Calculated properties

1. tin telluride [P6₃/mmc], tin-119 Mössbauer spectra: r²SCAN+rVV10 δ(Sn) relative to CaSnO₃ or SnO₂ 3.57 mm/s, quadrupole splitting ΔEQ of Sn 0.07 mm/s, principal EFG component Vzz at the Sn site -0.79 ×10²¹ V/m², Sn-site field-gradient asymmetry parameter 0.00
2. Ba2Mg2Pd [C2/c]: r2SCAN meta-GGA ε′(633 nm) -5.7, imaginary part of the dielectric function at 633 nm 13
3. Co1 Sc8 Zn2 [C2/m]: r2SCAN meta-GGA net magnetic moment μ 0.00 μB/atom
4. Ca1 Ge3 La1 [Cmcm]: r2SCAN meta-GGA DOS at EF 0.37 per eV per atom
5. Ca1 In2 Se4 [Cccm]: r²SCAN+rVV10 elastic constant C44 8.9 GPa, elastic constant C55 17.0 GPa, elastic constant C66 19.8 GPa
6. Bi1 Br1 Cd1 Se2 [Pnma]: HSE06 hybrid DFT calculated VBM–CBM gap 2.20 eV
7. Mo1 Nb1 W1 [Fmm2]: r2SCAN meta-GGA unscreened Drude ħω_p 7.49 eV, smallest principal value of unscreened ħω_p 7.16 eV, lowest-energy plasmon 10.87 eV, Q_LSP (−ε′/ε″) at 633 nm 0.15, total solar absorptance of an opaque surface 33 %, T_vis of a 10 nm film 17 %
8. Be1 Br4 Cs1 Tl1 [P2₁/m]: r²SCAN+rVV10 5p-projected electron count per Cs site in the occupied bands 6.0, centroid of the occupied Cs 5p PDOS (E_VBM = 0) -6.97 eV, 6s-projected electron count per Tl site in the occupied bands 1.9, centroid of the occupied Tl 6s PDOS (E_VBM = 0) -3.19 eV, 6p-projected electron count per Tl site in the occupied bands 0.8, 4p-projected electron count per Br site in the occupied bands 5.4